compound & symmetry & method & bulk modulus [GPa] & expt. \\
\hline
Sn3Pd11Ni2 & P4/mmm, no. 123 & PBEsol & 182 & - \\
Mn4Ni3Al & Imm2 & r2SCAN & 136 & - \\
Fe5SiB2 & I4/mcm, no. 140 & r2SCAN & 204 & - \\
Mn2Co3Si & Cmmm & r2SCAN & 210 & - \\
LiSi2N3 & Cc, no. 9 & r2SCAN & 178 & - \\
MnCoS2 & R3m, no. 160 & r2SCAN & 64 & - \\
silver indium diselenide & R-3m, no. 166 & r²SCAN+rVV10 & 72 & AgInSe2 (chalcopyrite, I-42d): bulk modulus 42 GPa \\
aluminum orthovanadate & Cmcm, no. 63 & r2SCAN & 122 & - \\